DFT results

| Crystal | Symmetry | System | Method | Remark | Result |
|---|---|---|---|---|---|
| ordered Ga$_{0.125}$Al$_{0.875}$N | Cm, no. 8 | Ru substitutional on Ga, ordered alloy | HSE | - | nearest-neighbour Ru–N distance, charge state -1 2.08 angstrom; Ru displacement from the ideal lattice site, charge state -1 0.18 angstrom; nearest-neighbour Ru–N distance, charge state -2 2.14 angstrom; Ru displacement from the ideal lattice site, charge state -2 0.23 angstrom |
| wurtzite indium nitride | P6$_{3}$mc, no. 186 | Ru interstitial defect | HSE | - | nearest-neighbour Ru–N distance, charge state +3 1.86 angstrom; nearest-neighbour Ru–N distance, charge state +2 2.30 angstrom |
| YAl3N4 | Cm | Ru on Al's site, an ordered alloy, on the 2a site with 4 N neighbours at a mean 1.95 Å | r²SCAN | - | nearest-neighbour Ru–N distance, charge state +3 1.85 angstrom; Ru displacement from the ideal lattice site, charge state +3 0.15 angstrom; nearest-neighbour Ru–N distance, charge state +2 1.91 angstrom; Ru displacement from the ideal lattice site, charge state +2 0.20 angstrom; nearest-neighbour Ru–N distance, charge state +1 1.95 angstrom; Ru displacement from the ideal lattice site, charge state +1 0.17 angstrom |
| ordered In$_{0.125}$Al$_{0.875}$N | Cm, no. 8 | Ru substitutional on In, ordered alloy | r²SCAN | - | nearest-neighbour Ru–N distance, charge state 0 2.00 angstrom; Ru displacement from the ideal lattice site, charge state 0 0.17 angstrom; nearest-neighbour Ru–N distance, charge state -2 2.11 angstrom; Ru displacement from the ideal lattice site, charge state -2 0.28 angstrom |
| anosovite-type tantalum(V) nitride | - | Ru substitutional on Ta, 8f Wyckoff site, 6 N neighbours, mean distance 2.09 Å | HSE | - | nearest-neighbour Ru–N distance, charge state -2 2.04 angstrom; Ru displacement from the ideal lattice site, charge state -2 0.12 angstrom |
| ordered Sc$_{0.125}$Al$_{0.875}$N | Cm, no. 8 | Ru substitutional on Al, atomically ordered alloy, substitution at the 2a Wyckoff site, 4 neighbouring N atoms, average site–N distance 1.91 Å | r²SCAN | this charge state isn't settled | nearest-neighbour Ru–N distance, charge state -1 2.11 angstrom; Ru displacement from the ideal lattice site, charge state -1 0.13 angstrom |
| c-boron nitride | - | Ru substitutional on B | DD-RSH-CAM | - | nearest-neighbour Ru–N distance, charge state +2 1.79 angstrom; Ru displacement from the ideal lattice site, charge state +2 0.03 angstrom; nearest-neighbour Ru–N distance, charge state +1 1.82 angstrom; Ru displacement from the ideal lattice site, charge state +1 0.02 angstrom; nearest-neighbour Ru–N distance, charge state 0 1.85 angstrom; Ru displacement from the ideal lattice site, charge state 0 0.10 angstrom |
| w-aluminum nitride | - | Ru substitutional on Al | r²SCAN | - | nearest-neighbour Ru–N distance, charge state +3 1.87 angstrom; Ru displacement from the ideal lattice site, charge state +3 0.07 angstrom; nearest-neighbour Ru–N distance, charge state +2 1.88 angstrom; Ru displacement from the ideal lattice site, charge state +2 0.13 angstrom; nearest-neighbour Ru–N distance, charge state +1 1.96 angstrom; Ru displacement from the ideal lattice site, charge state +1 0.16 angstrom |